crystal	case	method	remark	result
ferroelectric Pca2_1 Hf0.5Zr0.5O2(001) film sandwiched between Mo(110) electrodes under short-circuit conditions	8 cation planes thick, ordered alloy, bcc Mo strained to fit the film, abrupt single-domain model, polarization counted from cubic fluorite, with 1/2 O added and 1/2 H added for each outermost cation at its top interface, polarized toward the top interface	RPBE on r2SCAN+rVV10 geometries	not checked against measurements	change in electron barrier height at the top interface relative to the stoichiometric interface 0.04 eV
ferroelectric Pca2_1 HfO2(001) film sandwiched between Mo(110) electrodes under short-circuit conditions	8 cation planes thick, bcc Mo strained to fit the film, abrupt single-domain model, polarization counted from cubic fluorite, with 1/2 N added for each outermost cation at its top interface, polarized away from the top interface	PBEsol on r2SCAN+rVV10 geometries	not checked against measurements	change in electron barrier height at the top interface relative to the stoichiometric interface 0.00 eV
a shorted capacitor of polar (Pca21) Hf0.5Zr0.5O2 (001) between RuAl(110) electrodes	8 cation planes thick, ordered alloy, CsCl-type RuAl strained to fit the film, abrupt single-domain model, polarization counted from cubic fluorite, with 1 O removed for each outermost cation at its top interface, polarized toward the top interface	TASK on r2SCAN+rVV10 geometries	not checked against measurements	change in electron barrier height at the top interface relative to the stoichiometric interface -1.56 eV
ferroelectric Pca2_1 HfO2(001) film sandwiched between W(110) electrodes under short-circuit conditions	8 cation planes thick, bcc W strained to fit the film, abrupt single-domain model, polarization counted from cubic fluorite, with 1/2 N added for each outermost cation at its top interface, polarized toward the top interface	LDA on r2SCAN+rVV10 geometries	not checked against measurements	change in electron barrier height at the top interface relative to the stoichiometric interface -0.32 eV
ferroelectric Pca2_1 ZrO2(001) film sandwiched between Mo(110) electrodes under short-circuit conditions	8 cation planes thick, bcc Mo strained to fit the film, abrupt single-domain model, polarization counted from cubic fluorite, with 1/2 O removed for each outermost cation at its top interface, polarized away from the top interface	TASK on r2SCAN+rVV10 geometries	not checked against measurements	change in electron barrier height at the top interface relative to the stoichiometric interface -0.09 eV
short-circuited TiN(111)/Pca2_1-Hf0.5Zr0.5O2(001)/TiN(111) heterostructure with each electrode terminated by its Ti plane	8 cation planes thick, ordered alloy, rock-salt TiN strained to fit the film, abrupt single-domain model, polarization counted from cubic fluorite, with 1/2 O added and 1/2 H added for each outermost cation at its top interface, polarized away from the top interface	TASK on r2SCAN+rVV10 geometries	not checked against measurements; the film became distorted at an interface; the reference film became distorted at an interface	change in electron barrier height at the top interface relative to the stoichiometric interface -0.17 eV
a shorted capacitor of tetragonal (P4mm) BaTiO3 (001) between Pt(001) electrodes	17 cation planes thick, ending in BaO, fcc Pt strained to fit the film, abrupt single-domain model, with Ca in place of all the outermost cations at its top interface, polarized away from the top interface, reached by spontaneous reversal from the opposite polarity	PBEsol on r2SCAN+rVV10 geometries	not checked against measurements	shift of the top interface's electron barrier from the stoichiometric interface's (with the stoichiometric capacitor polarized the opposite way) -0.10 eV
ferroelectric Pca2_1 ZrO2(001) film sandwiched between W(110) electrodes under short-circuit conditions	8 cation planes thick, bcc W strained to fit the film, abrupt single-domain model, polarization counted from cubic fluorite, with 1/2 N added for each outermost cation at its top interface, polarized toward the top interface	r2SCAN+rVV10	not checked against measurements	change in electron barrier height at the top interface relative to the stoichiometric interface -0.46 eV
short-circuited metal-ferroelectric-metal capacitor of P4mm PbTiO3(001) with RuO2-terminated SrRuO3(001) as the metal	PbO-terminated film of 17 cation planes between cubic perovskite SrRuO3 electrodes strained to fit it, abrupt single-domain, a full Ca layer substituting the film's top terminal cations, P pointing toward the bottom electrode	TASK on r2SCAN+rVV10 geometries	not checked against measurements; sensitive to spin; a band edge is near the Fermi level in r2SCAN+rVV10, so carriers may spill into the film; a band edge is near the Fermi level in r2SCAN+rVV10, so carriers may spill into the film in the reference capacitor	change in electron barrier height at the top interface relative to the stoichiometric interface 0.17 eV
polar orthorhombic Hf0.5Zr0.5O2(111) thin film (space group Pca2_1) with platinum (111) top and bottom electrodes shorted together	6 cation planes thick, ordered alloy, fcc Pt strained to fit the film, abrupt single-domain model, polarization counted from cubic fluorite, with La in place of all the outermost cations and 1/2 O removed for each outermost cation at its top interface, polarized toward the top interface	r2SCAN+rVV10	not checked against measurements; an electrode reconstructed; an electrode reconstructed in the reference capacitor	change in electron barrier height at the top interface relative to the stoichiometric interface 0.56 eV
a shorted capacitor of polar (Pca21) Hf0.5Zr0.5O2 (111) between Ru(0001) electrodes	6 cation planes thick, ordered alloy, hcp Ru strained to fit the film, abrupt single-domain model, polarization counted from cubic fluorite, with V in place of all the outermost cations and 1/2 O added for each outermost cation at its top interface, polarized away from the top interface	r2SCAN+rVV10	not checked against measurements; sensitive to spin	change in electron barrier height at the top interface relative to the stoichiometric interface 0.23 eV
ferroelectric Pca2_1 HfO2(111) film sandwiched between Ru(0001) electrodes under short-circuit conditions	6 cation planes thick, hcp Ru strained to fit the film, abrupt single-domain model, polarization counted from cubic fluorite, with 1 O removed for each outermost cation at its top interface, polarized toward the top interface	LDA on r2SCAN+rVV10 geometries	not checked against measurements	change in electron barrier height at the top interface relative to the stoichiometric interface -0.62 eV